Relaxed structures from a DFT study of the etch step (*Ge)(*GeH)2GeF + HF(g) + NH3(g) → (*GeH)2GeF2 + *GeH + NH3(g) (HF breaking the Ge-Ge back bond, with NH3 as the proton's relay) on Ge(110), with one H on each top Ge atom

They can include metastable forms, forms that only their symmetry keeps from distorting, and reference structures, such as a clean host or a free molecule. Many lattices were held, and may come from another functional. Learned potentials proposed many of the starting structures, and made any amorphous part.

A slab (2 F, 60 Ge, 27 H and 1 N atoms), relaxed in r2SCAN+rVV10 with the first 24 atoms held:
90
Lattice="11.9997 0 0 0 11.3135 0 0 0 27.5" pbc="T T F"
H 2 0.518 6
H 6 0.518 6
H 10 0.518 6
H 0 3.724 6
H 4 3.724 6
H 8 3.724 6
H 2 6.175 6
H 6 6.175 6
H 10 6.175 6
H 0 9.381 6
H 4 9.381 6
H 8 9.381 6
Ge 2 1.414 7.253
Ge 6 1.414 7.253
Ge 10 1.414 7.253
Ge 0 2.828 7.253
Ge 4 2.828 7.253
Ge 8 2.828 7.253
Ge 2 7.071 7.253
Ge 6 7.071 7.253
Ge 10 7.071 7.253
Ge 0 8.485 7.253
Ge 4 8.485 7.253
Ge 8 8.485 7.253
Ge 0 4.249 9.234
Ge 4.004 4.238 9.244
Ge 7.996 4.238 9.244
Ge 2.004 5.659 9.238
Ge 6 5.653 9.235
Ge 9.996 5.659 9.237
Ge 0.001 9.911 9.229
Ge 4.01 9.898 9.234
Ge 7.992 9.898 9.234
Ge 2.01 11.311 9.235
Ge 9.992 11.311 9.235
Ge 6.001 0.009 9.258
Ge 2.012 1.416 11.227
Ge 9.99 1.416 11.227
Ge 0.001 2.807 11.208
Ge 4.031 2.805 11.23
Ge 7.97 2.804 11.23
Ge 2.002 7.087 11.224
Ge 6.003 7.074 11.222
Ge 10.002 7.086 11.224
Ge 0.002 8.501 11.223
Ge 4.012 8.5 11.24
Ge 7.993 8.502 11.241
Ge 6 1.347 11.321
Ge 0.001 4.19 13.211
Ge 4.008 4.253 13.202
Ge 7.993 4.251 13.202
Ge 1.981 5.629 13.185
Ge 10.02 5.626 13.184
Ge 6.001 5.681 13.235
Ge 0.002 9.926 13.214
Ge 4.108 9.972 13.201
Ge 7.897 9.973 13.203
Ge 2.043 11.29 13.202
Ge 9.962 11.291 13.203
Ge 6.001 0.242 13.538
Ge 3.942 8.432 15.096
Ge 8.06 8.429 15.095
Ge 2.024 1.375 15.199
Ge 9.982 1.375 15.201
Ge 0.003 2.76 15.203
Ge 1.961 7.044 15.155
Ge 10.04 7.042 15.152
Ge 6 7.12 15.215
Ge 0 8.475 15.166
Ge 3.776 3.074 15.331
Ge 8.227 3.072 15.333
H 5.997 10.999 15.831
H 3.202 4.143 16.303
H 8.799 4.141 16.307
Ge 6 2.887 16.367
H 10.024 6.2 16.449
H 3.791 9.246 16.436
H 8.215 9.237 16.438
H 2.053 0.492 16.474
H 9.955 0.492 16.475
H 0.003 3.664 16.462
H 1.976 6.201 16.452
H 6 6.252 16.486
H 11.997 9.335 16.455
N 6.009 10.612 16.806
H 5.175 10.02 16.913
H 6.866 10.051 16.902
H 5.998 0.128 17.432
F 6.006 4.26 17.47
F 5.994 1.696 17.73

A slab (2 F, 60 Ge, 27 H and 1 N atoms), relaxed in r2SCAN+rVV10 with the first 24 atoms held:
90
Lattice="11.9997 0 0 0 11.3135 0 0 0 27.5" pbc="T T F"
H 2 0.518 6
H 6 0.518 6
H 10 0.518 6
H 0 3.724 6
H 4 3.724 6
H 8 3.724 6
H 2 6.175 6
H 6 6.175 6
H 10 6.175 6
H 0 9.381 6
H 4 9.381 6
H 8 9.381 6
Ge 2 1.414 7.253
Ge 6 1.414 7.253
Ge 10 1.414 7.253
Ge 0 2.828 7.253
Ge 4 2.828 7.253
Ge 8 2.828 7.253
Ge 2 7.071 7.253
Ge 6 7.071 7.253
Ge 10 7.071 7.253
Ge 0 8.485 7.253
Ge 4 8.485 7.253
Ge 8 8.485 7.253
Ge 2.005 0.002 9.238
Ge 9.996 0.003 9.239
Ge 4 4.247 9.246
Ge 7.999 4.246 9.247
Ge 0 4.251 9.231
Ge 2.001 5.656 9.235
Ge 9.998 5.656 9.235
Ge 0 9.903 9.236
Ge 4.001 9.891 9.236
Ge 8 9.891 9.236
Ge 6 11.305 9.218
Ge 6 5.657 9.251
Ge 1.998 1.437 11.221
Ge 5.999 1.431 11.18
Ge 10 1.437 11.222
Ge 0 2.848 11.229
Ge 10 7.05 11.24
Ge 1.998 7.051 11.24
Ge -0.001 8.47 11.22
Ge 4.007 8.459 11.22
Ge 7.993 8.459 11.221
Ge 4.005 2.847 11.26
Ge 7.992 2.847 11.261
Ge 6 7.027 11.288
Ge 6 11.284 13.105
Ge 2.006 5.634 13.246
Ge 9.99 5.633 13.245
Ge -0.001 9.892 13.202
Ge 3.985 9.911 13.176
Ge 8.014 9.911 13.176
Ge 1.993 11.309 13.181
Ge 10.007 11.309 13.183
Ge -0.001 4.22 13.258
Ge 4.013 4.217 13.308
Ge 7.984 4.216 13.308
Ge 5.998 5.666 13.357
H 6.001 0.918 14.322
Ge 1.994 1.333 15.204
Ge 10.005 1.334 15.203
Ge 0 2.732 15.206
Ge 1.995 7.102 15.196
Ge 9.997 7.101 15.194
Ge 3.971 8.524 15.16
Ge 8.022 8.524 15.162
Ge 11.995 8.482 15.186
Ge 5.997 7.203 15.278
Ge 3.809 2.931 15.397
Ge 8.191 2.932 15.398
H 1.95 0.389 16.431
H 10.049 0.391 16.432
H 3.232 3.983 16.379
H 8.769 3.984 16.379
H 11.995 9.393 16.439
H 3.898 9.455 16.406
H 8.098 9.456 16.407
H 5.18 11.146 16.402
H 6.818 11.14 16.422
Ge 6 2.613 16.45
H 0 3.615 16.478
H 2.016 6.245 16.483
H 9.979 6.244 16.481
F 6.001 4.439 16.565
H 5.996 6.542 16.658
N 5.996 0.321 16.763
H 5.984 0.254 17.778
F 5.999 2.474 18.21

A slab (2 F, 60 Ge, 27 H and 1 N atoms), relaxed in r2SCAN+rVV10 with the first 24 atoms held:
90
Lattice="11.9997 0 0 0 11.3135 0 0 0 27.5" pbc="T T F"
H 2 0.518 6
H 6 0.518 6
H 10 0.518 6
H 0 3.724 6
H 4 3.724 6
H 8 3.724 6
H 2 6.175 6
H 6 6.175 6
H 10 6.175 6
H 0 9.381 6
H 4 9.381 6
H 8 9.381 6
Ge 2 1.414 7.253
Ge 6 1.414 7.253
Ge 10 1.414 7.253
Ge 0 2.828 7.253
Ge 4 2.828 7.253
Ge 8 2.828 7.253
Ge 2 7.071 7.253
Ge 6 7.071 7.253
Ge 10 7.071 7.253
Ge 0 8.485 7.253
Ge 4 8.485 7.253
Ge 8 8.485 7.253
Ge 2.004 0.003 9.239
Ge 9.997 0.003 9.239
Ge 4.001 4.247 9.246
Ge 7.999 4.247 9.246
Ge 0 4.251 9.232
Ge 2.001 5.656 9.236
Ge 9.998 5.657 9.236
Ge 0 9.901 9.237
Ge 4 9.891 9.235
Ge 8.001 9.891 9.236
Ge 6 11.302 9.213
Ge 6 5.659 9.252
Ge 1.999 1.439 11.221
Ge 6 1.435 11.166
Ge 10.002 1.439 11.221
Ge 0 2.852 11.233
Ge 2 7.048 11.242
Ge 10 7.048 11.243
Ge 0 8.467 11.221
Ge 4.006 8.46 11.222
Ge 7.994 8.46 11.223
Ge 4.006 2.849 11.26
Ge 7.995 2.848 11.261
Ge 6 7.029 11.287
Ge 5.999 11.289 13.088
Ge 0 9.891 13.2
Ge 3.985 9.914 13.175
Ge 8.014 9.915 13.177
Ge 1.992 11.311 13.183
Ge 10.008 11.31 13.183
Ge 0.001 4.223 13.263
Ge 4.016 4.215 13.311
Ge 7.985 4.216 13.311
Ge 2.009 5.637 13.253
Ge 9.992 5.637 13.254
Ge 6 5.666 13.354
H 5.996 0.94 14.293
Ge 1.995 1.333 15.205
Ge 10.009 1.333 15.206
Ge 0.002 2.735 15.21
Ge 2.003 7.108 15.201
Ge 9.999 7.108 15.202
Ge 0.002 8.487 15.189
Ge 3.977 8.533 15.165
Ge 8.024 8.531 15.166
Ge 6 7.205 15.274
Ge 3.811 2.927 15.4
Ge 8.194 2.929 15.402
H 6.096 10.989 16.03
H 1.945 0.39 16.434
H 10.057 0.391 16.435
H 3.239 3.979 16.386
H 8.768 3.983 16.385
H 0.002 9.399 16.441
H 3.914 9.466 16.408
H 8.087 9.463 16.409
Ge 6.002 2.611 16.458
H 0.002 3.615 16.484
H 2.023 6.253 16.49
H 9.979 6.254 16.491
F 6.004 4.432 16.595
H 5.998 6.533 16.648
N 6.017 0.321 16.81
H 5.165 0.098 17.318
H 6.794 0.151 17.444
F 5.992 2.445 18.215

A slab (2 F, 60 Ge, 27 H and 1 N atoms), relaxed in r2SCAN+rVV10 with the first 24 atoms held:
90
Lattice="11.9997 0 0 0 11.3135 0 0 0 27.5" pbc="T T F"
H 2 0.518 6
H 6 0.518 6
H 10 0.518 6
H 0 3.724 6
H 4 3.724 6
H 8 3.724 6
H 2 6.175 6
H 6 6.175 6
H 10 6.175 6
H 0 9.381 6
H 4 9.381 6
H 8 9.381 6
Ge 2 1.414 7.253
Ge 6 1.414 7.253
Ge 10 1.414 7.253
Ge 0 2.828 7.253
Ge 4 2.828 7.253
Ge 8 2.828 7.253
Ge 2 7.071 7.253
Ge 6 7.071 7.253
Ge 10 7.071 7.253
Ge 0 8.485 7.253
Ge 4 8.485 7.253
Ge 8 8.485 7.253
Ge 2.002 0.003 9.239
Ge 9.998 0.003 9.239
Ge 0.001 4.243 9.236
Ge 4 4.244 9.243
Ge 8.001 4.244 9.243
Ge 1.999 5.657 9.239
Ge 6 5.654 9.239
Ge 10.002 5.656 9.238
Ge 0 9.903 9.237
Ge 3.997 9.897 9.235
Ge 8.003 9.897 9.235
Ge 6 11.304 9.221
Ge 2.004 1.417 11.237
Ge 6 1.406 11.201
Ge 9.997 1.418 11.236
Ge 0.001 2.83 11.235
Ge 4.008 2.83 11.245
Ge 7.992 2.83 11.245
Ge 1.994 7.062 11.238
Ge 6 7.057 11.242
Ge 10.006 7.062 11.238
Ge 0 8.49 11.234
Ge 3.999 8.472 11.224
Ge 8.001 8.472 11.222
Ge 6 11.248 13.135
Ge 0.001 4.224 13.245
Ge 4.026 4.254 13.243
Ge 7.974 4.253 13.244
Ge 2 5.645 13.236
Ge 10 5.645 13.237
Ge 0 9.906 13.233
Ge 3.994 9.865 13.226
Ge 8.007 9.866 13.223
Ge 2.016 11.304 13.223
Ge 9.985 11.305 13.223
Ge 6.001 5.713 13.293
H 6.001 0.881 14.357
Ge 2.011 1.384 15.221
Ge 9.99 1.385 15.221
Ge 0.001 2.769 15.213
Ge 1.996 7.083 15.207
Ge 10.004 7.084 15.207
Ge 0 8.471 15.201
Ge 3.983 8.484 15.236
Ge 8.019 8.487 15.233
Ge 3.837 2.991 15.335
Ge 8.162 2.991 15.336
Ge 6.002 7.133 15.313
Ge 5.999 2.307 16.28
H 3.403 4.046 16.386
H 8.594 4.047 16.387
H 3.88 9.452 16.434
H 8.124 9.461 16.426
H 2.015 0.485 16.479
H 9.988 0.486 16.479
H 0.001 3.665 16.476
H 1.971 6.194 16.474
H 6.003 6.154 16.507
H 10.027 6.195 16.474
H 0 9.371 16.463
F 5.996 0.621 16.808
F 5.998 3.076 17.86
H 5.937 9.818 17.866
N 6.027 8.832 18.099
H 6.875 8.742 18.649
H 5.256 8.603 18.719

A slab (2 F, 60 Ge, 27 H and 1 N atoms), relaxed in r2SCAN+rVV10 with the first 24 atoms held:
90
Lattice="11.9997 0 0 0 11.3135 0 0 0 27.5" pbc="T T F"
H 2 0.518 6
H 6 0.518 6
H 10 0.518 6
H 0 3.724 6
H 4 3.724 6
H 8 3.724 6
H 2 6.175 6
H 6 6.175 6
H 10 6.175 6
H 0 9.381 6
H 4 9.381 6
H 8 9.381 6
Ge 2 1.414 7.253
Ge 6 1.414 7.253
Ge 10 1.414 7.253
Ge 0 2.828 7.253
Ge 4 2.828 7.253
Ge 8 2.828 7.253
Ge 2 7.071 7.253
Ge 6 7.071 7.253
Ge 10 7.071 7.253
Ge 0 8.485 7.253
Ge 4 8.485 7.253
Ge 8 8.485 7.253
Ge 2.001 0.003 9.24
Ge 9.998 0.003 9.24
Ge 0 4.243 9.236
Ge 3.999 4.245 9.241
Ge 8.001 4.245 9.241
Ge 1.998 5.657 9.238
Ge 6 5.655 9.24
Ge 10.002 5.657 9.238
Ge 0 9.903 9.238
Ge 3.996 9.896 9.235
Ge 8.003 9.896 9.235
Ge 6 11.303 9.22
Ge 2.003 1.417 11.238
Ge 6 1.405 11.2
Ge 9.997 1.418 11.238
Ge 0 2.83 11.235
Ge 4.009 2.829 11.242
Ge 7.991 2.829 11.242
Ge 1.994 7.063 11.237
Ge 6 7.057 11.243
Ge 10.006 7.063 11.237
Ge 0 8.491 11.236
Ge 3.999 8.472 11.224
Ge 8.001 8.472 11.225
Ge 6 11.249 13.137
Ge 0 4.226 13.243
Ge 4.027 4.253 13.24
Ge 7.974 4.252 13.24
Ge 2.002 5.645 13.234
Ge 9.998 5.645 13.235
Ge 0 9.908 13.236
Ge 3.993 9.866 13.227
Ge 8.007 9.866 13.228
Ge 2.016 11.307 13.227
Ge 9.984 11.307 13.227
Ge 6 5.711 13.292
H 6 0.884 14.357
Ge 2.012 1.39 15.223
Ge 9.989 1.39 15.223
Ge 0.001 2.773 15.211
Ge 1.996 7.082 15.206
Ge 10.003 7.083 15.206
Ge 0 8.469 15.201
Ge 3.984 8.483 15.238
Ge 8.016 8.484 15.237
Ge 3.84 2.995 15.335
Ge 8.161 2.994 15.334
Ge 6.001 7.127 15.314
Ge 6 2.309 16.282
H 3.405 4.052 16.383
H 8.596 4.052 16.382
H 3.886 9.45 16.437
H 8.112 9.449 16.438
H 2.015 0.493 16.483
H 9.987 0.493 16.483
H 0.001 3.67 16.473
H 6.001 6.138 16.5
H 1.97 6.192 16.472
H 10.029 6.192 16.472
H 0 9.366 16.465
F 6 0.621 16.803
F 6.002 3.07 17.866
H 5.993 9.729 17.948
N 5.993 8.727 18.122
H 5.172 8.527 18.684
H 6.798 8.532 18.708

A slab (2 F, 60 Ge, 27 H and 1 N atoms), relaxed in r2SCAN+rVV10 with the first 24 atoms held:
90
Lattice="11.9997 0 0 0 11.3135 0 0 0 27.5" pbc="T T F"
H 2 0.518 6
H 6 0.518 6
H 10 0.518 6
H 0 3.724 6
H 4 3.724 6
H 8 3.724 6
H 2 6.175 6
H 6 6.175 6
H 10 6.175 6
H 0 9.381 6
H 4 9.381 6
H 8 9.381 6
Ge 2 1.414 7.253
Ge 6 1.414 7.253
Ge 10 1.414 7.253
Ge 0 2.828 7.253
Ge 4 2.828 7.253
Ge 8 2.828 7.253
Ge 2 7.071 7.253
Ge 6 7.071 7.253
Ge 10 7.071 7.253
Ge 0 8.485 7.253
Ge 4 8.485 7.253
Ge 8 8.485 7.253
Ge 2.001 0 9.235
Ge 10.001 0.001 9.238
Ge 3.998 4.246 9.235
Ge 7.997 4.245 9.237
Ge 11.997 4.245 9.237
Ge 1.997 5.658 9.238
Ge 5.998 5.658 9.239
Ge 9.998 5.657 9.239
Ge 0.001 9.901 9.236
Ge 4 9.898 9.238
Ge 8.004 9.898 9.239
Ge 6.002 11.309 9.234
Ge 1.999 1.413 11.227
Ge 6 1.415 11.224
Ge 10.003 1.414 11.235
Ge 0.002 2.833 11.236
Ge 3.998 2.831 11.23
Ge 8.001 2.83 11.234
Ge 1.998 7.067 11.236
Ge 6 7.067 11.239
Ge 10.004 7.064 11.238
Ge 0 8.488 11.233
Ge 3.999 8.485 11.236
Ge 8.003 8.482 11.237
Ge 1.998 0.022 13.232
Ge 10.004 0.005 13.235
Ge 3.997 4.237 13.233
Ge 8.002 4.245 13.235
Ge 1.995 5.655 13.236
Ge 5.997 5.658 13.243
Ge 10.01 5.655 13.241
Ge 0.007 9.903 13.232
Ge 3.984 9.899 13.236
Ge 8.009 9.893 13.238
Ge 5.999 11.29 13.207
Ge 0.003 4.226 13.252
Ge 5.994 1.488 15.117
Ge 1.993 1.416 15.237
Ge 10.016 1.419 15.225
Ge 3.969 2.832 15.237
Ge 8.03 2.821 15.225
Ge 2 7.077 15.22
Ge 6.001 7.091 15.22
Ge 10.002 7.087 15.218
Ge 0.005 8.472 15.21
Ge 3.995 8.473 15.217
Ge 8.003 8.477 15.224
Ge 0.008 2.815 15.251
H 1.987 0.425 16.419
H 9.996 0.505 16.475
H 4.033 3.746 16.478
H 7.991 3.72 16.485
H 11.998 3.724 16.498
H 1.998 6.169 16.474
H 5.997 6.184 16.477
H 10.01 6.179 16.474
H 0.007 9.376 16.469
H 3.991 9.382 16.474
H 8.009 9.388 16.474
F 5.971 0.417 16.567
H 4.594 0.526 17.961
F 2.215 2.505 18.139
H 2.86 1.775 18.347
N 3.839 0.616 18.643
H 3.332 11.051 18.64
H 4.266 0.713 19.558

A slab (2 F, 60 Ge, 27 H and 1 N atoms), relaxed in r2SCAN+rVV10 with the first 24 atoms held:
90
Lattice="11.9997 0 0 0 11.3135 0 0 0 27.5" pbc="T T F"
H 2 0.518 6
H 6 0.518 6
H 10 0.518 6
H 0 3.724 6
H 4 3.724 6
H 8 3.724 6
H 2 6.175 6
H 6 6.175 6
H 10 6.175 6
H 0 9.381 6
H 4 9.381 6
H 8 9.381 6
Ge 2 1.414 7.253
Ge 6 1.414 7.253
Ge 10 1.414 7.253
Ge 0 2.828 7.253
Ge 4 2.828 7.253
Ge 8 2.828 7.253
Ge 2 7.071 7.253
Ge 6 7.071 7.253
Ge 10 7.071 7.253
Ge 0 8.485 7.253
Ge 4 8.485 7.253
Ge 8 8.485 7.253
Ge 2 0.001 9.238
Ge 10 0.001 9.238
Ge 3.997 4.245 9.235
Ge 7.996 4.243 9.237
Ge 11.996 4.244 9.236
Ge 1.997 5.658 9.238
Ge 5.997 5.658 9.239
Ge 9.996 5.656 9.238
Ge -0.001 9.902 9.236
Ge 3.999 9.9 9.237
Ge 8.002 9.899 9.238
Ge 6.001 11.309 9.231
Ge 2 1.411 11.236
Ge 6.002 1.411 11.223
Ge 10.001 1.408 11.237
Ge 0 2.829 11.232
Ge 4.001 2.828 11.228
Ge 8.002 2.829 11.233
Ge 1.999 7.071 11.234
Ge 6.001 7.066 11.239
Ge 10.001 7.067 11.234
Ge -0.001 8.487 11.231
Ge 4.002 8.485 11.235
Ge 8.001 8.486 11.235
Ge 0.003 4.239 13.233
Ge 4.002 4.247 13.219
Ge 8.002 4.239 13.234
Ge 1.998 5.662 13.234
Ge 6.003 5.663 13.245
Ge 10.003 5.657 13.234
Ge 4 9.886 13.245
Ge 8.004 9.886 13.245
Ge 11.998 9.889 13.236
Ge 2.001 11.302 13.23
Ge 6.002 11.298 13.211
Ge 10 11.307 13.234
Ge 6.01 1.496 15.126
Ge 2.001 1.416 15.207
Ge 10.009 1.414 15.216
Ge 0.004 2.807 15.211
Ge 3.974 2.837 15.215
Ge 8.04 2.837 15.241
Ge 2.004 7.082 15.22
Ge 6 7.067 15.242
Ge 9.992 7.079 15.217
Ge 4.008 8.466 15.23
Ge 7.991 8.466 15.23
Ge 11.996 8.46 15.215
F 5.993 0.38 16.54
H 2.005 0.52 16.474
H 10.015 0.511 16.474
H 0.009 3.707 16.472
H 3.972 3.747 16.462
H 8.022 3.736 16.492
H 5.998 6.147 16.483
H 1.999 6.166 16.47
H 10.004 6.164 16.468
H 3.995 9.382 16.478
H 8.005 9.381 16.478
H 11.998 9.372 16.468
F 5.991 4.045 18.073
H 5.284 1.127 18.204
H 5.567 3.205 18.388
H 3.921 1.861 18.747
N 4.932 1.857 18.822
H 5.165 1.607 19.777

A slab (2 F, 60 Ge, 27 H and 1 N atoms), relaxed in r2SCAN+rVV10 with the first 24 atoms held:
90
Lattice="11.9997 0 0 0 11.3135 0 0 0 27.5" pbc="T T F"
H 2 0.518 6
H 6 0.518 6
H 10 0.518 6
H 0 3.724 6
H 4 3.724 6
H 8 3.724 6
H 2 6.175 6
H 6 6.175 6
H 10 6.175 6
H 0 9.381 6
H 4 9.381 6
H 8 9.381 6
Ge 2 1.414 7.253
Ge 6 1.414 7.253
Ge 10 1.414 7.253
Ge 0 2.828 7.253
Ge 4 2.828 7.253
Ge 8 2.828 7.253
Ge 2 7.071 7.253
Ge 6 7.071 7.253
Ge 10 7.071 7.253
Ge 0 8.485 7.253
Ge 4 8.485 7.253
Ge 8 8.485 7.253
Ge 2 0 9.237
Ge 10 0 9.237
Ge 3.997 4.245 9.236
Ge 7.998 4.245 9.234
Ge 11.997 4.245 9.236
Ge 1.997 5.658 9.238
Ge 5.997 5.657 9.239
Ge 9.998 5.658 9.238
Ge 0.001 9.9 9.236
Ge 3.999 9.899 9.237
Ge 8.002 9.898 9.238
Ge 6.001 11.308 9.23
Ge 1.999 1.41 11.234
Ge 5.998 1.415 11.217
Ge 10 1.41 11.234
Ge 0 2.829 11.232
Ge 3.997 2.83 11.232
Ge 8 2.829 11.227
Ge 1.999 7.067 11.235
Ge 5.997 7.064 11.238
Ge 10 7.068 11.234
Ge 0 8.485 11.23
Ge 3.999 8.485 11.235
Ge 7.997 8.484 11.234
Ge 0 4.237 13.234
Ge 3.999 4.24 13.233
Ge 7.999 4.246 13.221
Ge 1.998 5.657 13.235
Ge 5.997 5.663 13.246
Ge 10.003 5.658 13.233
Ge 0.001 9.89 13.232
Ge 3.996 9.889 13.241
Ge 8 9.889 13.24
Ge 1.999 11.309 13.23
Ge 5.998 11.3 13.203
Ge 9.998 11.304 13.228
Ge 5.992 1.494 15.119
Ge 1.993 1.413 15.214
Ge 10.001 1.414 15.206
Ge 3.962 2.835 15.237
Ge 8.028 2.835 15.216
Ge 11.997 2.804 15.212
Ge 2.008 7.082 15.216
Ge 6.001 7.072 15.24
Ge 9.997 7.083 15.215
Ge 0.004 8.461 15.21
Ge 4.009 8.47 15.227
Ge 7.994 8.468 15.224
F 6.005 0.373 16.531
H 1.987 0.509 16.471
H 9.996 0.515 16.471
H 3.983 3.731 16.49
H 8.027 3.743 16.464
H 11.992 3.704 16.473
H 1.997 6.169 16.468
H 6.002 6.154 16.482
H 10.006 6.171 16.467
H 0.002 9.373 16.463
H 3.991 9.384 16.474
H 8.009 9.384 16.472
F 6.02 4.08 18.089
H 6.66 1.141 18.185
H 6.417 3.225 18.399
H 8.017 1.832 18.799
N 7.003 1.854 18.829
H 6.722 1.594 19.768
